Computed values

* θ-Al2O3 in C2/m, F on O's site next to a vacancy of O, charge 0, spin 1/2, on the O site with 3 Al at a mean 1.83 Å and the O site with 3 Al at a mean 1.79 Å, about C1 symmetry, nucleus: Al with 3 O at 1.78 to 1.84 Å and 1 Al at 2.46 Å, 2.46 Å from the atom with the most spin: PBEsol on HSE06 geometries ²⁷Al CQ 12.6 MHz, spin density integrated over the atom's Voronoi cell 0.154 electrons
* w-AlN, Fe-on-Al substitution (Fe_Al), charge -1, spin 2, about Cs symmetry, nucleus: Al with 4 N at 1.84 to 1.91 Å, 3.1 Å from the atom with the most spin, mean of 2 alike: r2SCAN on HSE06 geometries ²⁷Al CQ -4.16 MHz, spin density integrated over the atom's Voronoi cell 0.010 electrons
* cubic Y2O3 in Ia-3, Al–H defect pair (Al_Y–H_i), charge 0, spin 1/2, on the Y site with 6 O at a mean 2.28 Å, about C1 symmetry, nucleus: Al with 4 O at 1.85 to 1.89 Å, part of the defect, 4.0 Å from the atom with the most spin: DD-PBE0 on HSE06 geometries (remark: this charge is never the stable one) ²⁷Al CQ -3.45 MHz, spin density integrated over the atom's Voronoi cell 0.000 electrons